{"formula": "low-density amorphous form of SiO2", "case": "one HCl molecule", "xc": "PBE0-D3(BJ) on r²SCAN+rVV10 geometries", "remark": "not checked against measurements; the glass is a bond-switching model; in some cells the top is approximate, as no saddle converged", "activation energy for permeation, from the gas phase to the top of the easiest path through the glass (median of 5 cells) [eV]": -0.07, "5-cell median of the bottleneck energy on the easiest diffusion path through the glass, relative to the most stable site [eV]": 0.35}
{"formula": "carbon-doped oxide (SiCOH) with two CH3 for every three Si (amorphous Si27C18O45H54 model)", "case": "one Cl2 molecule, closest guest–host pair Cl···H at 2.53 Å, in one cell's bottleneck centred 1.84 Å from the nearest atom of the glass without the guest", "xc": "rev-vdW-DF2 on r²SCAN+rVV10 geometries", "remark": "not checked against measurements; the glass is a bond-switching model; for the intact gas, which may also react with the glass; a lower path may be missing", "permeation activation energy E_P (maximum along the most favorable pathway through the glass, measured from the free gas) [eV]": 0.44, "migration energy E_m (deepest site to the peak of the lowest-barrier path across the glass) [eV]": 0.90}